At the HSE06 level, the (110) surface of Ba2MgAu (P4/mmm) (5.7 Å film) (remark: doubtful: it includes the strain energy of another functional's geometry) shows a surface energy σ of 0.35 J m-2. According to HSE06, a (100)-oriented surface of tetragonal Li2SrGeS4 (I-42m) (film thickness 13.0 Å) has an electron affinity χ of 3.75 eV.